Computed values

crystal & symmetry & functional & optical reflectivity R at 450 nm [%] & optical reflectivity R at 550 nm [%] & optical reflectivity R at 633 nm [%] & optical reflectivity R at 650 nm [%] \\
\hline
BaRuIrB$_{2}$ & I$\bar{4}$m2 & r2SCAN & 32 & 36 & 35 & 34 \\